Task: estimate the r²SCAN result for AlBr3 (C2/m) (window: 120 400).
Answer: position of the strongest Raman peak between 120 and 400 cm⁻¹ 184 cm^-1, absolute Raman efficiency of the dominant line in the 120–400 cm⁻¹ window 251.7 10⁻⁹ per cm and steradian, total Raman efficiency S_tot in the 120–400 cm⁻¹ window without LO lines 265.3 10⁻⁹ per cm and steradian, peak area of the strongest Raman mode in the 120–400 cm⁻¹ region normalized to the area of the entire spectrum 76 % and maximum phonon frequency ω_max at the Gamma point (no NAC) 376 cm^-1